Computed values

Q: What does HSE06 on r2SCAN geometries give for the recoil ejection of Ga from the surface of bare In0.5Ga0.5As(110) slab (1.46 nm² cell at 0 K, Ga with 3 Ga-As bonds to the surface lying 0.84 Å below the highest atom, kick at 25° from the outward normal and a random open azimuth) (remark: not checked against measurements)?
A: The energy cost of removing a neutral gallium atom with all atomic positions fixed is 5.82 eV.

Q: What does DFT-r2SCAN give for the recoil ejection of H from the surface of rearranged form of amorphous SiO2 with OH, then modified (added HCl: 0.7 per nm²) (kick along the outward normal to the H atom and not to its ligands, which has 1 H-Cl bond to the surface or its ligands and lies 0.71 Å below the highest atom, 1.45 nm² cell at 0 K) (remark: not checked against measurements; a learned potential made the glass)?
A: The energy cost of removing a neutral hydrogen atom with all atomic positions fixed is 4.72 eV.

Task: estimate the PBEsol on r2SCAN geometries result for the recoil ejection of F from the surface of (110) surface of aluminum, initially bare, with 2.2 fluorine atoms added per square nanometer (F knocked outward at 0° to the surface normal, no atom higher, 1 F-Al bond to the substrate, 0.90 nm² supercell at 0 K) (remark: the same calculation in r2SCAN missed its lab check on differences between elements' cohesive energies).
Answer: energy cost of removing a neutral fluorine atom with all atomic positions fixed 5.71 eV

Q: What does RPBE on r2SCAN geometries give for the recoil ejection of AlF from the surface of fluorinated α-Al2O3(0001), with 15.3 bridging F per nm², then modified (O replaced by 2 F: 0.7 per nm²) (Al at z_top − 3.50 Å (z_top = highest atom), AlF kicked as one unit along the outward normal with its shared ligands, bonded to the surface via 2 Al-O, 3 Al-F and 1 F-Al, A = 1.37 nm², T = 0 K) (remark: not checked against measurements)?
A: The neutral AlF removal energy at frozen geometry is 11.92 eV.

Task: estimate the RPBE on r2SCAN geometries result for the recoil ejection of F from the surface of F/Ge(100) at a coverage of 3.1 nm⁻² (substrate initially bare with p(2×2) buckled dimers) (F knocked outward at 0° to the surface normal, no atom higher, 1 F-Ge bond to the substrate, 1.28 nm² supercell at 0 K) (remark: the same calculation in r2SCAN missed its lab check on differences between elements' cohesive energies).
Answer: energy cost of removing a neutral fluorine atom with all atomic positions fixed 4.55 eV

Q: What does PBEsol on r2SCAN geometries give for the recoil ejection of CuBr from the surface of (111) surface of copper, initially bare, with 13.7 bromine atoms added per square nanometer (CuBr kicked as a unit along the outward surface normal, shared ligands included, bound by 3 Cu-Br and 1 Br-Cu bonds, Cu 1.39 Å below the topmost atom, 0.66 nm² supercell, T = 0 K) (remark: the same calculation in r2SCAN missed its lab check on differences between elements' cohesive energies; may be of another electronic state than r2SCAN's)?
A: The neutral CuBr removal energy at frozen geometry is 3.90 eV.

Q: What does DFT-r2SCAN give for the recoil ejection of H from the surface of hydroxylated monoclinic HfO2(-111), with 2.3 terminal OH and 2.3 bridging OH per nm² (kick along the outward normal to the H atom, which has 1 H-O bond to the surface and is outermost, 1.31 nm² cell at 0 K) (remark: not checked against measurements)?
A: The energy cost of removing a neutral hydrogen atom with all atomic positions fixed is 5.04 eV.

Task: estimate the RPBE on r2SCAN geometries result for the recoil ejection of MoBr from the surface of initially bare Mo(110), then modified (added Br: 3.6 per nm²) (kick along the outward normal to the group MoBr as a whole with ligands that it shared with its neighbours, which has 10 Mo-Mo and 2 Br-Mo bonds to the surface and whose Mo lies 2.07 Å below the highest atom, 0.84 nm² cell at 0 K) (remark: the same calculation in r2SCAN missed its lab check on differences between elements' cohesive energies).
Answer: neutral MoBr removal energy at frozen geometry 7.57 eV

Task: estimate the HSE06 on r2SCAN geometries result for the recoil ejection of O from the surface of bare bixbyite Y2O3(111) (outward normal impulse on an outermost oxygen atom bound to the surface via 3 yttrium neighbors, 1.94 nm² simulation cell at 0 K) (remark: not checked against measurements).
Answer: energy cost of removing a neutral oxygen atom with all atomic positions fixed 9.27 eV

Q: What does r2SCAN+rVV10 on r2SCAN geometries give for the recoil ejection of W from the surface of (110) surface of tungsten, initially bare, with 21.2 hydrogen atoms added per square nanometer (surface-normal outward recoil, W with 10 W-W / 4 W-H bonds to the surface, 1.21 Å below the topmost atom, lateral cell 0.85 nm², 0 K) (remark: the same calculation in r2SCAN missed its lab check on differences between elements' cohesive energies; the free atom's calculated spin isn't the real one's)?
A: The energy cost of removing a neutral tungsten atom with all atomic positions fixed is 12.24 eV.

Task: estimate the HSE06 on r2SCAN geometries result for the recoil ejection of O from the surface of bare wurtzite ZnO(10-10) (kick 50° from the outward normal at a random open azimuth to the O atom, which has 3 O-Zn bonds to the surface and is outermost, 1.34 nm² cell at 0 K) (remark: not checked against measurements).
Answer: energy cost of removing a neutral oxygen atom with all atomic positions fixed 6.00 eV

Task: estimate the r2SCAN+rVV10 on r2SCAN geometries result for the recoil ejection of MoO2 from the surface of single layer of MoS2, modified by S→O substitution at 2.9 per nm² (outward normal recoil on the MoO2 moiety as a whole, bridging ligands shared with neighbours included, surface coordination 4 Mo-S/4 O-Mo, Mo 1.66 Å down from the highest atom, 1.40 nm² surface cell, 0 K) (remark: not checked against measurements).
Answer: neutral MoO2 removal energy at frozen geometry 17.58 eV

Q: What does PBEsol on r2SCAN geometries give for the recoil ejection of TiH from the surface of initially bare TiN(100), then modified (added H: 1.4 per nm²) (kick along the outward normal to the group TiH as a whole, which has 5 Ti-N bonds to the surface and whose Ti lies 1.75 Å below the highest atom, 0.71 nm² cell at 0 K) (remark: not checked against measurements)?
A: The neutral TiH removal energy at frozen geometry is 9.69 eV.

Task: estimate the r2SCAN+rVV10 on r2SCAN geometries result for the recoil ejection of InF from the surface of fluorinated bixbyite In2O3(111), with 10.1 F per nm² (In at z_top − 1.32 Å (z_top = highest atom), InF kicked as one unit along the outward normal with its shared ligands, bonded to the surface via 2 In-O, 3 In-F and 1 F-In, A = 1.78 nm², T = 0 K) (remark: not checked against measurements).
Answer: neutral InF removal energy at frozen geometry 10.02 eV

Q: What does PBEsol on r2SCAN geometries give for the recoil ejection of SiF from the surface of β-Si3N4(0001) carrying 6.0 nm⁻² F and 6.0 nm⁻² NH (kick 50° from the outward normal at a random open azimuth to the group SiF as a whole, which has 3 Si-N bonds to the surface and whose Si lies 1.28 Å below the highest atom, 1.50 nm² cell at 0 K) (remark: not checked against measurements)?
A: The neutral SiF removal energy at frozen geometry is 13.35 eV.